| Formula | Case | Theory | Remark | Quadrupole coupling C_Q of ⁷¹Ga [MHz] | Field-gradient asymmetry η |
|---|---|---|---|---|---|
| Ga<sub>2</sub>O<sub>3</sub> (amorphous) | Ga atom (with a share of the trapped electrons; neighbours O at 1.94, 1.97, 2.01 and 2.04 Å; nearest metal Ga at 2.52 Å; 1.43 Å from the defect) at an O vacancy (charge 0; the missing O was bonded to 3 Ga; nearest metals Ga at 1.4 Å, Ga at 1.7 Å, Ga at 2.3 Å, Ga at 3.3 Å and Ga at 3.4 Å) | r²SCAN | such values missed their lab check; a learned potential made the glass; includes a lasting rearrangement of the glass | -16.9 | 0.88 |